{"formula": "PbCdTe2", "sg": "R-3m, no. 166", "xc": "GGA-PBE", "enthalpy of formation [eV atom⁻¹]": -0.43}
{"formula": "Ga4Al3As6Sb", "sg": "I-4m2, no. 119", "xc": "PBE+D3", "enthalpy of formation [eV atom⁻¹]": -0.37}